DFT results

[DFT-r2SCAN] Sb4Sc5Se (I4/m), +1.5% [100] uniaxial strain: electronic density of states near the Fermi level (within about 0.2 eV) = 0.264 states/eV per atom, energy relative to the unstrained structure = 2.087 meV/atom, uniaxial tensile stress (negative in compression) = 1.838 GPa